1. hydrogenated amorphous silicon carbonitride (SiCN:H) with 39% H (modelled as Si36N22C28H54), reaction Si-N + H2O → Si-OH + H-N of one molecule with one Si-N bond, at one 1.72 Å bond picked as typical, with the attacked Si bonded to 4 N, and the leaving N to 3 Si at angles of 120° and 127° to the bond, with the molecule beside it, before it reacts: r2SCAN+rVV10 (remark: the glass is a bond-switching model) Bader charge of the attacked Si 3.09 e, Bader charge of the leaving N -2.32 e, Bader charge of the molecule's O -1.23 e, Bader charge of the transferred H 0.62 e
2. a-HfO2 surface, OH coverage 6.7 nm⁻², reaction O-H* + O-Hf(C5H5)(NMe2)2* → (O)2Hf(C5H5)(NMe2)* + HNMe2 (later ligand exchange; following O-H* + HfCp(NMe2)3 → O-Hf(C5H5)(NMe2)2* + HNMe2; the grafted Hf is bonded to one O and one OH of the surface), cell cross-section 1.19 nm² parallel to the surface: r2SCAN+rVV10 (remark: not checked against measurements; one patch of a glass that a learned potential made) reaction energy (to the separated products) -0.47 eV, reaction energy (to the adsorbed products, before desorption) -0.20 eV
3. amorphous 1:3:2 indium-gallium-zinc oxide, O atom (bonded to 1 Ga and 2 Zn; 1.62 Å from the defect) at interstitial H (charge +1; as a hydroxyl; nearest metals Ga at 2.5 Å, Zn at 2.6 Å, Zn at 2.6 Å, Zn at 2.7 Å and Zn at 2.7 Å): HSE06 on r2SCAN geometries (remark: such values missed their lab check; a learned potential made the glass) quadrupole coupling C_Q of ¹⁷O 3.29 MHz
4. a-Al2O3 with OH coverage of 7.2 nm⁻², surface Al atom (bonded to 4 O, and to O of the adsorbate; 1.8 Å below the adsorbate-free surface's top heavy atom) beside reacted CF3COOH (split into C2F3O2 (on Al) and H (on O)), surface concentration Γ = 0.90 nm⁻²: PBEsol ΔSCF on r2SCAN+rVV10 geometries (remark: its lab check passed, but had no case like this; one small patch, and a learned potential made the glass; the surface is metastable, as it has a lower form; other products may be lower) core-level Al 2p3/2 binding-energy shift (relative to the substrate's own line) 0.48 eV
5. 4H-silicon carbide, O_i-O_i pair, 4H polytype, charge -1, spin 1/2, about C1 symmetry, nucleus: Si with 4 C at 1.86 to 1.90 Å, 1.86 Å from the atom with the most spin: r2SCAN on HSE06 geometries (remark: this charge is never the stable one) net spin on the atom (in its Voronoi cell) 0.010 electrons
6. gas-phase reaction CH3C(CH3)NCCH → CH3C(CH2)NCCH + H: a collision-limit estimate on CCSD(T)//PBE0-D3(BJ) with Lindemann falloff (remark: not checked against measurements) log10 of an upper bound on the rate constant in s⁻¹ (300 °C, in 100 Pa of N2) -16.7
7. Ni-terminated CsCl-type NiAl(210) with a flat, clean surface, primitive surface cell: r²SCAN (remark: not checked against measurements) fraction of electrons reflected into another band 0.11
8. otherwise bare amorphous InGaZnO4 slab carrying 12.0 adsorbed HBr per nm², removal of one surface atom as ZnBr2(g), simulation cell with a 1.16 nm² cross-section parallel to the surface: HSE06//r2SCAN+rVV10 (remark: not checked against measurements; a rebuilt layer, which a real surface needn't reach; an upper bound; one patch of a glass that a learned potential made) removal energy (at the easiest site found, with any ligands taken from the surface) 1.12 eV
9. Li1 Pt7 [Fm-3m], r²SCAN geometry: PBEsol + Boltzmann transport with a constant relaxation time (remark: the same calculation in r2SCAN missed its lab check on Hall coefficients for a constant mean free path; the mean Hall coefficient's sign depends on the scattering that is assumed) ordinary weak-field Hall coefficient at 295 K (negative if electron-like) -0.239 ×10⁻¹⁰ m³/C
10. pair of neutral Zn and Zr atoms in vacuum, lowest-lying state found, central collision (b = 0), energy in the centre-of-mass frame: scalar-relativistic Hartree-Fock (remark: not checked against measurements) distance of closest approach (at 1 eV) 2.339 Å, distance of closest approach (at 3 eV) 2.051 Å, distance of closest approach (at 10 eV) 1.693 Å, distance of closest approach (at 30 eV) 1.373 Å, distance of closest approach (at 100 eV) 1.064 Å, distance of closest approach (at 300 eV) 0.820 Å
11. the first intermediate in the aqueous cleavage of the Si-Ge bond of Si(GeH3)(OH)2-GeH3 (a cluster model of SiGe) by two HF, 3 further explicit waters, etchant at 1 mol/L, its parts already together, associative path; at this point: adduct: ωB97M-V/SMD//B3LYP-D4 Si-Ge Wiberg bond order (bond to the leaving group) 0.90, intrinsic atomic orbital charge on the central Si 1.20 e, intrinsic atomic orbital charge on the leaving Ge 0.14 e, Si-F Wiberg bond order (new bond) 0.45
12. surface decomposition of MoO2Cl* to MoOCl* + O* on the Si termination of tetragonal-phase MoSi2(112): r2SCAN+rVV10//rev-vdW-DF2 (remark: this method puts whole depositions too far uphill; the surface itself rearranges) reaction energy (each species adsorbed separately) -0.14 eV
13. Co2Si-type dinickel germanide, at the r2SCAN equilibrium geometry, lattice constants ordered b < a < c: LAK product ρλ of resistivity and mean free path (constant mean free path, along a) 11.3 ×10⁻¹⁶ Ω m², product ρλ of resistivity and mean free path (constant mean free path, along b) 12.2 ×10⁻¹⁶ Ω m², product ρλ of resistivity and mean free path (constant mean free path, along c) 13.6 ×10⁻¹⁶ Ω m², product ρλ of resistivity and mean free path (constant mean free path, from the conductivity's mean over directions) 12.3 ×10⁻¹⁶ Ω m²
14. clean (010) face of orthorhombic NiSi (Pnma, shortest axis b), C atom (in C2H5S; bonded to 3 H and C) of reacted EtSH (split into C2H5S (on Si) and H (on Si)), surface concentration Γ = 0.89 nm⁻²: RPBE ΔSCF on r2SCAN+rVV10 geometries (remark: its lab check passed, but had no case like this; the thin slab distorts; the surface is metastable, as it has a lower form; other products may be lower) core-level C 1s binding energy (from the Fermi level, calibrated to one measured line) 285.18 eV
15. surface reaction between Zn(C2H5)2* and MoF5* giving Zn(C2H5)2F* and MoF4* on molybdenum (110): rev-vdW-DF2 (remark: this method puts whole depositions too far uphill; a bond is so stretched that an adsorbate may be little more than its pieces) reaction energy (each species adsorbed separately) -0.42 eV
16. gaseous Mo(CO)3, name: tricarbonylmolybdenum: r2SCAN-D4//ωB97X-D3(BJ) (remark: not checked against measurements) vertical electron affinity 1.28 eV, adiabatic electron affinity 1.35 eV, anion vertical detachment energy 1.36 eV
17. hexagonal La2O3 [P-3m1], vacancy of O next to a vacancy of O, charge -3, spin 3/2, on the O site with 4 La at a mean 2.39 Å and the O site with 4 La at a mean 2.39 Å, about C2h symmetry, nucleus: O with 4 La at 2.34 to 2.44 Å, 4.65 Å from the atom with the most spin, mean of 4 alike: PBEsol on HSE06 geometries (remark: the ground state is unsure; the sign means little, as η is near 1) quadrupole coupling eQVzz/h of ¹⁷O -0.58 MHz
18. α-cristobalite SiO2(101) surface with 4.9 single silanol groups per nm², O atom (in C4H10AlO4; bonded to O and Al) of the adsorbed product of the step O-AlMe(OiPr)* + O3 → O-Al(OiPr)(OOOMe)* (earlier: AlMe2(OiPr) monomer binds at O-H and loses Me as CH4), surface concentration Γ = 0.61 nm⁻²: r2SCAN ΔSCF on r2SCAN+rVV10 geometries (remark: not checked against measurements; the product may have lower forms) initial-state part of the O 1s shift (relative to O bonded to O in gaseous O3) -1.83 eV
19. isolated Mo adatom on 2 ML of pseudomorphic Cu on Ru(0001): RPBE (remark: not checked against measurements; the adatom is metastable, as it's lower once it enters or rearranges the surface; functionals disagree on its spin; the added element's arrangement is assumed) hopping diffusion barrier in the easiest direction 0.006 eV
20. e + RhCl(NH2) → NH2 + RhCl+ + 2e (dissociative ionization, gas phase): PBE0-D3(BJ)//ωB97X-D3(BJ) (remark: not checked against measurements; a ground state's spin is unsure) thermochemical threshold energy at 0 K 11.34 eV
21. amorphous SiO2 between Mo(110) electrodes with 1.8 more O per nm², Mo atom (bonded to 2 O at 2.10 to 2.48 Å and 7 Mo at 2.67 to 3.19 Å; in the electrode's outer plane) in a stack: r2SCAN ΔSCF (remark: atoms' shifts narrowly missed their lab check; one small model of the interface; the stack has a lower, rebuilt form) core-level Mo 3d5/2 binding energy (from the Fermi level, calibrated to one measured line) 228.36 eV, core-level Mo 3d binding-energy shift (relative to the mean line inside the electrode) 0.29 eV
22. atomic H adsorbed on Rh(111) precovered with 9.9 CO per nm², 1.01 nm² cell: RPBE//rev-vdW-DF2 (remark: the same calculation in rev-vdW-DF2 missed its lab check on clean surfaces) formation energy (against H2(g)) -0.15 eV, change in adsorption energy from the clean surface (positive if weaker) 0.22 eV
23. [Zn(NH3)5]2+ cation in aqueous media, TBPY-5 geometry, singlet spin state: B3LYP-D4/C-PCM with no outer waters shortest bond length from Zn to ammonia 2.102 Å, longest bond length from Zn to ammonia 2.232 Å
24. wz-Al0.67Sc0.33N with a cation-site Ga concentration of 8.33%, (0001) film, 0% biaxial strain, one Al28Sc16Ga4N48 SQS: r2SCAN+rVV10 density 3.619 g/cm³, effective polar phonon frequency (perpendicular to c) 604 cm-1, effective polar phonon frequency (along c) 487 cm-1